DFT results

Calculations on copper at an interstitial site (Cuᵢ) in MgGa₂GeN₄ (space group I-42m) with r2SCAN, against HSE06's band edges yield a deepest defect transition level, from the nearer of the VBM and CBM of 0.24 eV.

With r2SCAN+rVV10, against HSE06's band edges, we obtain for hydrogen at an interstitial site (Hᵢ) in magnesium mercury cadmium telluride (MgHg₂CdTe₄) (space group I-42m) a deepest defect transition level, from the nearer of the VBM and CBM of 0.03 eV, a donor ionization energy of 0.03 eV, an energy of the defect's acceptor level (E_VBM = 0) of 1.08 eV and a ΔE_form(H_i, q = +1) at the VBM of 0.87 eV.

With r2SCAN+rVV10, against HSE06's band edges, we obtain for antimony substituting for tellurium (Sb_Te) in bismuth indium telluride (Bi₃InTe₆) (space group R3m) a deepest defect transition level, from the nearer of the VBM and CBM of 0.07 eV, a donor ionization energy of 0.42 eV and a dopant acceptor ionization energy E_A − E_V of 0.07 eV.

With r2SCAN, against HSE06's band edges, we obtain for antimony substituting for tellurium (Sb_Te) in copper zinc aluminum telluride (CuZn₂AlTe₄) (space group I-42m) a deepest defect transition level, from the nearer of the VBM and CBM of 0.53 eV and a dopant acceptor ionization energy E_A − E_V of 0.53 eV.

Calculations on hydrogen at an interstitial site (Hᵢ) in Ag₂GeTe₂Se (space group Cmc2₁) with r2SCAN+rVV10, against HSE06's band edges yield a deepest defect transition level, from the nearer of the VBM and CBM of 0.27 eV, a donor ionization energy of 0.33 eV, an energy of the defect's acceptor level (E_VBM = 0) of 0.27 eV and a ΔE_form(H_i, q = +1) at the VBM of 1.07 eV.

With r2SCAN, against HSE06's band edges, we obtain for aluminum at an interstitial site (Alᵢ) in zirconium tin oxide (ZrSnO₄) (space group Cmmm) a deepest defect transition level, from the nearer of the VBM and CBM of 0.17 eV.

With r2SCAN, against HSE06's band edges, we obtain for cobalt at an interstitial site (Coᵢ) in zinc gallium oxide (Zn₂Ga₂O₅) (space group R3m) a deepest defect transition level, from the nearer of the VBM and CBM of 1.14 eV.

With r2SCAN+rVV10, against HSE06's band edges, we obtain for carbon substituting for nitrogen (C_N) in orthorhombic Ca₃AsN a deepest defect transition level, from the nearer of the VBM and CBM of 0.79 eV, a donor ionization energy of 1.41 eV, an energy of the defect's acceptor level (E_VBM = 0) of 0.89 eV, a classical barrier for nonradiative carrier capture of 0.20 eV and an E_peak of the acceptor emission of 0.53 eV.

Calculations on a boron substitutional (B_C) in diamond (carbon) with r2SCAN, against HSE06's band edges yield a deepest defect transition level, from the nearer of the VBM and CBM of 0.28 eV and an energy of the defect's acceptor level (E_VBM = 0) of 0.28 eV.

Calculations on hydrogen at an interstitial site (Hᵢ) in strontium bismuth selenide (Sr₂Bi₂Se₅) (space group P-3m1) with r2SCAN+rVV10, against HSE06's band edges yield a deepest defect transition level, from the nearer of the VBM and CBM of 0.08 eV, a donor ionization energy of 0.08 eV, an energy of the defect's acceptor level (E_VBM = 0) of 1.16 eV and a ΔE_form(H_i, q = +1) at the VBM of 0.42 eV.

With r2SCAN+rVV10, against HSE06's band edges, we obtain for hydrogen at an interstitial site (Hᵢ) in tetrafluoroethylene (C₂F₄) (space group P2₁/c) a deepest defect transition level, from the nearer of the VBM and CBM of 2.79 eV, an energy of the defect's acceptor level (E_VBM = 0) of 3.85 eV and a ΔE_form(H_i, q = +1) at the VBM of 0.76 eV.

With r2SCAN+rVV10, against HSE06's band edges, we obtain for Se on Br's site in Ag2MgBr4 (space group I-42m) a deepest defect transition level, from the nearer of the VBM and CBM of 1.54 eV and a dopant acceptor ionization energy E_A − E_V of 1.95 eV.

Calculations on gold at an interstitial site (Auᵢ) in tetragonal palladium sulfide with r2SCAN, against HSE06's band edges yield a deepest defect transition level, from the nearer of the VBM and CBM of 0.27 eV.

Calculations on beryllium substituting for aluminum (Be_Al) in gallium aluminum phosphide (GaAl₂P₃) (space group Cc) with a hydrogen-like model (on r2SCAN's band mass) (remark: a hydrogen-like estimate) yield a deepest defect transition level, from the nearer of the VBM and CBM of 0.08 eV and an energy of the defect's acceptor level (E_VBM = 0) of 0.08 eV.

Calculations on aluminum at an interstitial site (Alᵢ) in magnesium boron nitride (Mg₃BN₃) (space group P6₃/mmc) with r2SCAN, against HSE06's band edges yield a deepest defect transition level, from the nearer of the VBM and CBM of 1.26 eV.

Calculations on phosphorus substituting for sulfur (P_S) in AgGaTeS (space group Cc) with r2SCAN+rVV10, against HSE06's band edges yield a deepest defect transition level, from the nearer of the VBM and CBM of 0.50 eV, an energy of the defect's acceptor level (E_VBM = 0) of 0.50 eV, a classical barrier for nonradiative carrier capture of 2.15 eV and an E_peak of the acceptor emission of 1.01 eV.

With r2SCAN+rVV10, against HSE06's band edges, we obtain for hydrogen at an interstitial site (Hᵢ) in lead tin telluride (PbSnTe₂) (space group R-3m) a deepest defect transition level, from the nearer of the VBM and CBM of 0.31 eV, a donor ionization energy of 0.31 eV, an energy of the defect's acceptor level (E_VBM = 0) of 0.35 eV and a ΔE_form(H_i, q = +1) at the VBM of 1.57 eV.

Calculations on arsenic substituting for selenium (As_Se) in sodium neodymium selenide (NaNd₅Se₈) (space group I-4) with r2SCAN+rVV10, against HSE06's band edges (remark: 4f levels left out) yield a deepest defect transition level, from the nearer of the VBM and CBM of 0.93 eV, a donor ionization energy of 1.40 eV and a dopant acceptor ionization energy E_A − E_V of 0.93 eV.

Calculations on calcium substituting for thulium (Ca_Tm) in thulium(III) sulfide (Tm₂S₃) (space group P2₁/m) with r2SCAN, against HSE06's band edges (remark: 4f levels left out) yield a deepest defect transition level, from the nearer of the VBM and CBM of 0.21 eV and an energy of the defect's acceptor level (E_VBM = 0) of 0.21 eV.

Calculations on interstitial H in Sr3Al2P4 (space group C2/c) with r2SCAN+rVV10, against HSE06's band edges yield a deepest defect transition level, from the nearer of the VBM and CBM of 0.83 eV, a donor ionization energy of 1.13 eV, an energy of the defect's acceptor level (E_VBM = 0) of 0.83 eV and a ΔE_form(H_i, q = +1) at the VBM of 0.36 eV.

Calculations on hydrogen at an interstitial site (Hᵢ) in aluminum monosulfide (AlS) (space group R3m) with r2SCAN+rVV10, against HSE06's band edges yield a deepest defect transition level, from the nearer of the VBM and CBM of 0.63 eV, a donor ionization energy of 0.63 eV, an energy of the defect's acceptor level (E_VBM = 0) of 1.58 eV and a ΔE_form(H_i, q = +1) at the VBM of -0.40 eV.

With r2SCAN+rVV10, against HSE06's band edges, we obtain for Ga on Ge's site in Ge2SeS (space group Pmc21) a deepest defect transition level, from the nearer of the VBM and CBM of 0.51 eV, a donor ionization energy of 1.16 eV and a dopant acceptor ionization energy E_A − E_V of 0.51 eV.

With r2SCAN+rVV10, against HSE06's band edges, we obtain for hydrogen at an interstitial site (Hᵢ) in ordered GaSb₀.₇₅As₀.₂₅ (space group I-42m) a deepest defect transition level, from the nearer of the VBM and CBM of 0.43 eV, a donor ionization energy of 0.43 eV, an energy of the defect's acceptor level (E_VBM = 0) of 0.45 eV and a ΔE_form(H_i, q = +1) at the VBM of 1.67 eV.

Calculations on Na on Al's site in Sr2Al2O5 (space group Ima2) with r2SCAN, against HSE06's band edges yield a deepest defect transition level, from the nearer of the VBM and CBM of 1.61 eV.